Calculated properties

Q: What does harmonic transition-state theory on rev-vdW-DF2 give for the reaction Rh(CH2CHCHCH2)(Cp)* + O* → Rh(CH2CHCHCH2)* + cyclo[CH(O)CHCHCHCH]* on Rh(211) precovered with 7.9 O per nm² (1.78 nm² surface supercell) (remark: this method missed its lab check on clean surfaces' barriers; the layer rearranges into a higher form than its reference, and a lower one may exist; the surface itself rearranges; only an estimate, as no saddle converged; may be too fast, as any rise to the separated fragments isn't counted)?
A: The log10 of the forward rate coefficient in s⁻¹ per surface site at 200 °C, for unit coverages of the reactants is -31.5, the log10 of the forward rate coefficient in s⁻¹ per surface site at 300 °C, for unit coverages of the reactants is -23.7 and the log10 of the forward rate coefficient in s⁻¹ per surface site at 400 °C, for unit coverages of the reactants is -18.3.